Calculated properties

Q: What does HSE06 hybrid DFT give for Be on Al's site next to Ge on Al's site in wurtzite AlN [P63mc] (charge -1, spin 1/2, about Cs symmetry, nucleus: Al with 4 N at 1.89 to 1.91 Å, 2.94 Å from the atom with the most spin, mean of 2 alike, the higher in isotropic coupling's size of 2 such) (remark: this charge is never the stable one; the isotropic part lacks core polarization)?
A: The smallest-magnitude principal value of the ²⁷Al hyperfine tensor is -6.10 MHz, the principal ²⁷Al hyperfine coupling of second-largest magnitude is -11.6 MHz and the largest-magnitude principal value of the ²⁷Al hyperfine tensor is -11.7 MHz.

Q: What does HSE06 hybrid DFT give for Bi on the Al site in alpha-Al2O3 [#167] (charge +1, spin 1/2, about C3 symmetry, nucleus: Al with 6 O at 1.84 to 1.98 Å, 3.23 Å from the atom with the most spin, mean of 3 alike) (remark: the isotropic part lacks core polarization)?
A: The smallest-magnitude principal value of the ²⁷Al hyperfine tensor is -4.07 MHz, the principal ²⁷Al hyperfine coupling of second-largest magnitude is -5.03 MHz and the largest-magnitude principal value of the ²⁷Al hyperfine tensor is -5.66 MHz.